ZnTe; DFT-r2SCAN; diagonal element of the isotropic on-site force-constant matrix of Te 7.6 eV/Å²